Simulation summary

bare TiN(100), reaction Ru(tmm)(CO)3 → Ru(tmm)(CO)2* + CO* (Ru(tmm)(CO)3 = tricarbonyl(trimethylenemethane)ruthenium) at a full inhibitor layer of methanesulfonic acid (bound by MeSO3H → CH3SO3* + ½ H2; 5.6 per nm²), less one molecule per cell,, 1.78 nm² cell
functional: optB88-vdW//r2SCAN+rVV10
remark: not checked against measurements; its electronic state is in doubt
transition-state energy (relative to the separated reactants): 0.86 eV
activation barrier (from the adsorbed state): 1.83 eV
shift of the transition-state energy by the inhibitor (inhibited less uninhibited surface, each at its best site): 1.43 eV
reaction energy (from the separated reactants to the adsorbed products): 0.01 eV

Ru(0001)-(2×2)-O (0.25 ML, hcp sites), reaction [C2H6N]* + Ru(EtCp)2 → EtCp* + [C2H6N]Ru(EtCp) (Ru(EtCp)2 = bis(ethylcyclopentadienyl)ruthenium) at a full inhibitor layer of (dimethylamino)trimethylsilane (bound by SiMe3(NMe2) → SiC3H9* + C2H6N*; 1.1 per nm²), 1.76 nm² periodic slab model
functional: rev-vdW-DF2//r2SCAN+rVV10
remark: not checked against measurements; a lower path may exist; a structure isn't fully relaxed; from a constrained structure, not a true saddle
transition-state energy (relative to the separated reactants): 2.55 eV
activation barrier (from the adsorbed state): 3.38 eV

amorphous HfO2 with 6.7 OH per nm², reaction O-H* + Hf(NMe2)4 → O-Hf(NMe2)3* + HNMe2 (Hf(NMe2)4 = tetrakis(dimethylamido)hafnium) at a full inhibitor layer of butyl(dimethylamino)dimethylsilane (bound by SiMe2(nBu)(NMe2) + H* → SiC6H15* + C2H7N; 2.5 per nm²), less one molecule per cell,, 1.19 nm² cell
functional: optB88-vdW//r2SCAN+rVV10
remark: not checked against measurements; one patch of a glass that a learned potential made
transition-state energy (relative to the separated reactants): -0.77 eV
activation barrier (from the adsorbed state): 0.06 eV
shift of the transition-state energy by the inhibitor (inhibited less uninhibited surface, each at its best site): 1.25 eV
reaction energy (from the separated reactants to the adsorbed products): -1.60 eV
reaction energy (from the separated reactants to the separated products): -1.35 eV